Computed values

tetragonal La2Ir4GeSn3 (P-4m2, #115); r²SCAN; volume 21.3 Å³/atom
cubic InCaF6 (Fm-3m, #225), -3% isotropic strain within the (001) plane; r²SCAN; mean in-plane stress, positive in tension -5.147 GPa
monoclinic BiLa4As2Te (P2/m, #10); HSE12; density of states within about 0.2 eV of the Fermi level 0.260 states/eV per atom
tetragonal In2WOF5 (I4mm, #107); PET-OMat-S (machine-learned potential) (remark: without LO-TO splitting); highest zone-center phonon frequency 855 cm-1
Nb3RuMo4 (P4/mmm); GGA-PBEsol (remark: without LO-TO splitting); highest zone-center phonon frequency 254 cm-1
orthorhombic Bi3Sc4Se (Cmmm, #65), ordered Immm structure with 42% unlike-atom pairs; GGA-PBEsol; density of states within about 0.4 eV of the Fermi level 0.413 states/eV per atom; energy relative to the Cmmm order -0.001 meV/atom
Ta3Sn (Pm-3n), -2% biaxial strain in the (110) plane; GGA-PBEsol; calculated band gap 0.00 eV; vs experimental value: unstrained Ta3Sn (A15, Pm-3n): band gap = 0 eV (a metal, no gap)
rhombohedral CrTeBr (R3m, #160); rVV10; density 5.311 g/cm³; mean distance to the nearest neighbour 2.689 Å; lattice constant a 3.811 Å; lattice constant c 19.36 Å; mean distance from the Cr site to its 6 nearest neighbours 2.691 Å
cubic AlIrZrCa (F-43m, #216); r²SCAN; formation energy -0.56 eV/atom
tetragonal GaTi3 (I4/mmm, #139), +3% isotropic strain within the (001) plane; r²SCAN; lattice constant a 4.016 Å; lattice constant c 8.317 Å; density 5.281 g/cm³; mean distance to the nearest neighbour 2.840 Å; shortest distance from Ti to its first shell of neighbours 2.840 Å; longest distance from Ti to its first shell of neighbours 2.891 Å
monoclinic Re2Mo2S5TeSe2 (Pm, #6); HSE06+D3(BJ); volume 17.7 Å³/atom
rhombohedral AlNaS2 (R-3m, #166); r²SCAN; mean electron effective mass 0.28 m_e
tetragonal ZnAgSbO4 (I-4, #82); Hartree-Fock; calculated band gap 11.01 eV
rhombohedral SrPbSTe (R3m, #160); GGA-PBEsol (remark: without LO-TO splitting); highest zone-center phonon frequency 182 cm-1
monoclinic In4SbTe3S (Cm, #8); HSE; calculated band gap 0.00 eV
rhombohedral Al2Hg3Se6 (R3, #146); GGA-PBEsol; formation energy -0.47 eV/atom
ZrTiPd2Si2 (R3m); HSE; calculated smallest direct gap 1.692 eV; shear modulus (Hill average) 63.73 GPa; Young's modulus (Hill average) 168.4 GPa; elastic constant C11 258.3 GPa; elastic constant C12 112.4 GPa; elastic constant C13 100.7 GPa
tetragonal Al2Ir2Fe2TiZr (P-4m2, #115); PET-OMat-S (machine-learned potential) (remark: without LO-TO splitting); highest zone-center phonon frequency 392 cm-1
rhombohedral NbBi2LiO6 (R3, #146), ordered R3 structure with 50% unlike-atom pairs; GGA-PBEsol; density 7.896 g/cm³; mean distance to the nearest neighbour 2.024 Å; lattice constant a 5.665 Å; lattice constant c 27.87 Å
rhombohedral InNa5F8 (R-3m, #166); r²SCAN; calculated smallest direct gap 5.302 eV
tetragonal MgO10 (P4/mmm, #123); vdW-DF-C09; formation energy -0.38 eV/atom
rhombohedral GaCuSi2O6 (R3, #146), under an applied pressure of 5 GPa; B3PW91; calculated band gap 2.84 eV
monoclinic MgBa5 (C2/m, #12); HISS; bulk modulus 9 GPa
Li3CuF6 (R3); HSE; lattice constant a 4.968 Å; lattice constant c 13.60 Å; density 3.400 g/cm³; mean distance to the nearest neighbour 1.908 Å